First-principles data

DFT-r2SCAN run on rhombohedral magnesium cadmium zinc telluride MgCd2Zn4Te7 [R3m], under 4 GPa finished: hole conductivity effective mass (directional harmonic mean) = 0.334 mₑ
DFT (LDA) run on orthorhombic Ta-Ru-Co-Al compound TaRuCoAl [Pmmm] finished: magnetic moment = 0.08 μB/atom